Simulation summary

- Cd2HgSeTe2 [#36], P replacing Se, 1 in every 6 substituted: AM05 (remark: doubtful: it includes the strain energy of another functional's geometry) substitution energy 1.29 eV